First-principles data

| crystal | symmetry | case | measured | method | remark | γ_surf [J m-2] |
|---|---|---|---|---|---|---|
| PdSeS | P21/c | (010) surface, 11.4 Å film | - | PBE | doubtful: it includes the strain energy of another functional's geometry | 0.49 |
| ordered Ga0.5Al0.5P | P3m1, trigonal | (11-20)-oriented surface, 5.8 Å thick | - | TPSS | doubtful: it includes the strain energy of another functional's geometry | 0.79 |
| MoSn2 | P6222 | (0001) surface, 9.9 Å film | - | optB88-vdW | doubtful: it includes the strain energy of another functional's geometry | 1.16 |
| LuRuS2 | R-3m, rhombohedral | (11-20)-oriented surface, 5.8 Å thick | - | PBE | - | 0.85 |
| Y4InN5 | Immm, orthorhombic | (010)-oriented surface, 9.7 Å thick | - | PBE | doubtful: it includes the strain energy of another functional's geometry | 0.87 |
| ordered Sr0.5Ca0.5Zn2P2 | C2/m, monoclinic | (010)-oriented surface, 6.0 Å thick | - | r2SCAN | - | 0.84 |
| ordered K0.5Na0.5LiTe | Pmma, orthorhombic | (110)-oriented surface, 7.0 Å thick | - | PBEsol | - | 0.38 |
| ordered MgSn0.5Si0.5N2 | I-4, tetragonal | (100)-oriented surface, 11.8 Å thick | - | PBE | - | 2.77 |
| potassium | Im-3m, cubic | (111)-oriented surface, 21.4 Å thick | K (bcc, Im-3m): mean surface energy 0.149 J/m² | PBE | - | 0.13 |
| NbIrGe | Pnma, orthorhombic | (001)-oriented surface, 3.7 Å thick | - | PBE | - | 1.91 |
| TaCo2Ag | Fm-3m, cubic | (110)-oriented surface, 6.4 Å thick | - | EAM (force field) | - | 1.51 |
| PtCu4 | Immm, orthorhombic | (001)-oriented surface, 19.5 Å thick | - | PBEsol | - | 2.05 |
| Na4MgTe2Cl2 | I4/mmm, tetragonal | (100)-oriented surface, 11.8 Å thick | - | LDA | doubtful: it includes the strain energy of another functional's geometry | 0.23 |
| GaAl2 | I4/mmm, tetragonal | (001)-oriented surface, 5.9 Å thick | - | revPBE | doubtful: it includes the strain energy of another functional's geometry | 0.87 |
| NiCu2 | Immm, orthorhombic | (001)-oriented surface, 11.2 Å thick | - | r2SCAN | doubtful: it includes the strain energy of another functional's geometry | 1.91 |
| MgPbS2 | Pmmn | (010) surface, 8.5 Å film | - | PBE | doubtful: it includes the strain energy of another functional's geometry | 0.25 |
| matlockite PbFCl | P4/nmm | (100) surface, 10.0 Å film | - | PBEsol | doubtful: it includes the strain energy of another functional's geometry | 0.33 |
| Fe2Ni3Al5 | C2/m, monoclinic | (010)-oriented surface, 7.9 Å thick | - | PET-OMat-S (machine-learned potential) | - | 1.85 |
| ZrTa2C3 | I4/mmm, tetragonal | (001)-oriented surface, 20.3 Å thick | - | LDA | doubtful: it includes the strain energy of another functional's geometry | 2.15 |
| 4H-Au | P63/mmc | (0001) surface, 16.8 Å film | Au (fcc, Fm-3m): mean surface energy 1.4 J/m² | PBEsol | - | 0.96 |
| titanium monoboride | Pnma, orthorhombic | (001)-oriented surface, 9.1 Å thick | - | PBEsol | - | 3.40 |
| K2Au3 | Immm, orthorhombic | (100)-oriented surface, 7.3 Å thick | - | r2SCAN | doubtful: it includes the strain energy of another functional's geometry | 0.45 |
| Ni2ZnCu | Fm-3m, cubic | (110)-oriented surface, 4.0 Å thick | - | PET-OMat-S (machine-learned potential) | - | 1.61 |
| VPtNi | Imm2, orthorhombic | (010)-oriented surface, 7.3 Å thick | - | PW91 | doubtful: it includes the strain energy of another functional's geometry | 2.88 |